compound; space group; functional; remark; residual resistivity per at.% of excess Al (dilute limit, with Al on Re's site as the compensating defect) [μΩ cm]
Al6Re; No. 63; r²SCAN + defect scattering theory; "not checked against measurements; this defect holds the excess only above a site fraction of about 3e-08 at 400 °C; only the initial slope, as a whole at.% may add far less; may not be converged with the cell's size"; 148